We ran HSE06 on TiCrSi$_{3}$C$_{5}$ in P3m1, trigonal (-1% (0001) biaxial strain) and found that its calculated bandgap is 0.85 eV.
We ran vdW-DF3-opt2 on CrB-type YSi in Cmcm, orthorhombic (+3% (100) biaxial strain) and found that its calculated bandgap is 0.00 eV. In the lab, unstrained YSi (Cmcm) shows a band gap of 0 eV (metallic, no gap).